r2SCAN+rVV10 gives a C atom (bonded to 3 H and Si, and to W of the surface) of intact adsorbed SiMe3(NHSiMe3) on adsorbate-free W(110) (surface concentration Γ = 0.88 nm⁻²) (remark: at best metastable, as a reacted form is lower) a C-H bond length (min) of 1.09 Å, a C-H bond length (max) of 1.12 Å, a C–Si bond length of 1.86 Å, a C–W(surf) bond length of 2.65 Å and a height above the topmost non-hydrogen atom of the adsorbate-free surface of 2.7 Å. rev-vdW-DF2 predicts that Ag in place of one Nb atom 4.6 Å below the Nb(110) surface has a height h of Ag above the top atoms of the bare surface of -4.56 Å, a shift of Ag from its lattice site of 0.02 Å, a shortest Ag–Nb distance of 2.90 Å, a Bader effective charge of Ag of -0.98 e and a maximum displacement of the host atoms of 0.06 Å. DFT-LDA gives polar orthorhombic (Pca21) Hf0.5Zr0.5O2 with Ge on 6.25% of the cation sites ((111) film at -1% biaxial strain, one quasi-random Hf15Zr15Ge2O64 cell) (remark: not checked against measurements) a mean static relative permittivity at constant strain of 23.0, a static relative permittivity ε_r along the film normal at constant strain of 24.4, an ε_∞ (mean) of 5.29, a low-frequency dielectric constant along [100], the long axis, at constant strain of 19.3, an ε_22(0), electronic plus ionic, at fixed strain of 24.8 and a polar-axis (c) static dielectric constant, strain-clamped of 25.0. DFT (r2SCAN) gives C_i at the Si-terminated core of the 30° Shockley partial of a basal-plane dislocation in hexagonal SiC [No. 186] (4H polytype, Burgers vector 1/3⟨1-100⟩, line along ⟨11-20⟩, glide plane (0001), core structure: glide set, with its core atoms paired along the line, one defect per 12.3 Å of line) (remark: not checked against measurements) an ε(+2/+1) − E_VBM,bulk at the core of 0.61 eV, an ε(+1/0) − E_VBM,bulk at the core of 1.26 eV, an ε(0/-1) − E_VBM,bulk at the core of 1.78 eV, a bulk defect level (+2/+1) above E_v of 0.63 eV, a bulk defect level (+1/0) above E_v of 1.13 eV and a bulk defect level (0/-1) above E_v of 2.22 eV. ωB97M-V//ωB97X-D3(BJ) gives the gas-phase dissociation TaCl3(NMe2)⁺ → TaCl3 + NMe2⁺ (remark: not checked against measurements; a ground state's spin is unsure; spin-contaminated; the ion is taken intact, though it has a lower isomer) a dissociation energy (T = 0 K) of 6.02 eV. DFT (r2SCAN) gives an O atom (bonded to 1 In and 2 Ga; 3.46 Å from the defect) at an O vacancy holding one H (charge +1; as H on metal; the missing O was bonded to 2 In and 1 Zn; nearest metals In at 2.1 Å, In at 2.1 Å, Zn at 2.7 Å, Zn at 3.6 Å and Zn at 3.6 Å) in low-density amorphous InGaZnO4 (5.53 g/cm³) (remark: such values missed their lab check; a learned potential made the glass) a NQCC C_Q for ¹⁷O of 5.58 MHz and an EFG asymmetry parameter η of 0.08. LAK + Boltzmann transport with a constant mean free path gives tetragonal Pd3Ca2Sb4 [No. 139] (geometry optimized at the r²SCAN level) (remark: not checked against measurements) a transverse orbital magnetoresistance Δρ/ρ at Bλ = 100 T nm (averaged over three axes) of 4.7 %, a transverse orbital magnetoresistance Δρ/ρ at Bλ = 1000 T nm (averaged over three axes) of 100 %, an orbital magnetoresistance with field parallel to current (average of three axes, B times mean free path = 100 T nm) of 1.6 % and an orbital magnetoresistance with field parallel to current (average of three axes, B times mean free path = 1000 T nm) of 17 %. HSE06 (relaxed in HSE06) predicts that interstitial H in amorphous In-Ga-Zn oxide (In:Ga:Zn = 1:3:6) (remark: a learned potential made the glass; probably too shallow; leaves out levels buried in the valence band) has a std. dev. over sites of the occupied H KS level, charge -1 of 0.17 eV. PBEsol (partly with r2SCAN force constants) + T-matrix and Boltzmann transport predicts that Cr on B's site in zinc-blende BP [F-43m] (neutral, 3 unpaired electrons, 1e20 defects/cm³) (remark: the same calculation in r2SCAN missed its lab check; leaves out scattering by the defect's spin or reorientation; rough, as its electronic state depends on the k-points; sensitive to a small gap between the defect's levels) has a relative lowering of the 300 K lattice thermal conductivity of 82 % and a 300 K thermal resistivity rise due to defects of 9.2 m K/kW. transition-state theory on HSE06-D3(BJ)//r2SCAN+rVV10 gives trichloro(cyclopentadienyl)hafnium adsorbed on a full inhibitor layer of bis(dimethylamino)dimethylsilane (bound by SiMe2(NMe2)2 + H* → SiC4H12N* + C2H7N; 2.1 per nm²) on a-SiO2 (4.1 OH/nm²) (cell footprint 1.45 nm², gas pressure set to 10 Pa) (remark: not checked against measurements; one patch of a glass that a learned potential made; the slab has a lower form; with estimated vibrations) a log10(θ) at adsorption-desorption equilibrium for the intact molecule, 250 °C, reactions ignored of -6.4. DFT (PBEsol) gives Ge-doped brookite TiO2 (4 Ge on Ti sites per 8 f.u.) (one special quasirandom structure, stress-free) (remark: the same calculation in r2SCAN+rVV10 missed its lab check; these methods wrongly put other TiO2 phases below rutile; the brookite cell's phonons weren't tested) a total energy referenced to the rutile polymorph of 35.2 meV per formula unit. DFT-LDA gives m-phase ZrO2 (P21/c) with a cerium content of 6.25% of all cations (in-plane lattice fixed to the polar phase's (001) plane at +2% biaxial strain, most stable orientation of this phase, one Zr30Ce2O64 special quasirandom structure) (remark: not checked against measurements) a shortest edge length of the pseudo-cubic unit cell of 5.136 Å, an intermediate pseudocubic lattice constant of 5.144 Å and a largest pseudocubic lattice parameter of 5.334 Å.